Crystal & Space group & System & Functional & Result \\
\hline
Ba$_{2}$CuZnCr$_{2}$F$_{14}$ & C2/c & - & r²SCAN+U & minimum Cr–F interatomic distance 1.89 angstrom; minimum Cu–F interatomic distance 1.91 angstrom; minimum Zn–F interatomic distance 2.09 angstrom; minimum Ba–F interatomic distance 2.63 angstrom \\
BaMg2PtAl & P4/mmm & - & DFT (r2SCAN) & average volume of barium atoms by Bader partitioning 31.8 Å3; average volume of magnesium atoms by Bader partitioning 10.3 Å3; average volume of platinum atoms by Bader partitioning 58.2 Å3; average volume of aluminum atoms by Bader partitioning 17.2 Å3 \\
LaS (lanthanum monosulfide) & P6$_{3}$/mmc & - & r²SCAN+rVV10 & La 5d partial density of states at the Fermi level per eV per La atom 0.25; La 4f partial density of states at the Fermi level per eV per La atom 0.072; S 3p partial density of states at the Fermi level per eV per S atom 0.026 \\
strontium chromium molybdenum oxide (Sr$_{2}$CrMoO$_{6}$) & P2$_{1}$/c & - & r²SCAN+U & mean net atomic charge of Sr from Bader analysis 1.63 e; mean net atomic charge of Cr from Bader analysis 1.90 e; mean net atomic charge of Mo from Bader analysis 2.62 e; mean net atomic charge of O from Bader analysis -1.30 e \\
Ni-In-Al-Sn compound Ni$_{6}$In$_{2}$AlSn$_{3}$ & Pmm2 & - & DFT (r2SCAN) & ρλ figure of merit along the worst transport axis 22.3 ×10⁻¹⁶ Ω m² \\
V13Rh3 & Amm2 & - & DFT (r2SCAN) & real part ε$_{1}$ of the complex permittivity for 633 nm light -5.4; ε$_{2}$ at 633 nm 29 \\
lanthanum cobalt nitride (La$_{2}$CoN$_{3}$) & Immm & - & DFT (r2SCAN) & minimum Co–N interatomic distance 1.91 angstrom; minimum La–N interatomic distance 2.51 angstrom \\
K$_{3}$Fe$_{5}$(PO$_{4}$)$_{6}$ & C2/c & - & r²SCAN+U & 3p-projected electron count per K site in the occupied bands 6.0; VBM-referenced center of mass of the occupied K 3p partial DOS -11.37 eV; 3d-projected electron count per Fe site in the occupied bands 5.6; VBM-referenced center of mass of the occupied Fe 3d partial DOS -5.91 eV; 3p-projected electron count per P site in the occupied bands 1.0; VBM-referenced center of mass of the occupied P 3p partial DOS -5.24 eV \\
Sr5SiO4Br6 & C2/c & - & DFT (r2SCAN) & 3p-projected electron count per Si site in the occupied bands 0.9; VBM-referenced center of mass of the occupied Si 3p partial DOS -3.38 eV; 2p-projected electron count per O site in the occupied bands 5.3; VBM-referenced center of mass of the occupied O 2p partial DOS -1.78 eV; 4p-projected electron count per Br site in the occupied bands 5.7; VBM-referenced center of mass of the occupied Br 4p partial DOS -1.38 eV \\
Ti4NiRu & P4/mmm & 99Ru Mössbauer spectrum & DFT (r2SCAN) & ruthenium isomer shift referenced to metallic ruthenium 0.06 mm/s; quadrupolar coupling constant at the Ru nucleus 0.06 mm/s; V$_{zz}$ at the Ru nucleus 0.79 ×10²¹ V/m²; η$_{Q}$(Ru) 0.00 \\
La$_{6}$As$_{2}$P$_{3}$Te & C2/m & - & r²SCAN+rVV10 & abs. cross section per particle volume (small sphere in water, 400–700 nm) 9.8 μm²/μm³; abs. cross section per particle volume (small sphere in water, 700–1350 nm) 2.7 μm²/μm³ \\
RbMnCrF6 & P312 & - & r²SCAN+U shifted to the HSE06 gap & RI at 589 nm (polarization ⊥ c) 1.45; refractive index at 589 nm for light polarized along c 1.43 \\